Computed values

PW91 run on TiWSi4 in F222, neutral Ti vacancy, 36-atom cell, from the pure elements (remark: doubtful: it includes the strain energy of another functional's geometry) finished: energy of formation = 2.75 eV